| Formula | Symmetry | Functional | Elastic stiffness constant C$_{11}$ [GPa] | Elastic stiffness constant C$_{12}$ [GPa] | Elastic stiffness constant C$_{13}$ [GPa] | Elastic stiffness constant C$_{33}$ [GPa] | Elastic stiffness constant C$_{44}$ [GPa] |
|---|---|---|---|---|---|---|---|
| BiAlPAs | P3m1, #156 | MACE-MPA-0 (machine-learned potential) | 87.67 | 43.15 | 35.64 | 60.73 | -14.73 |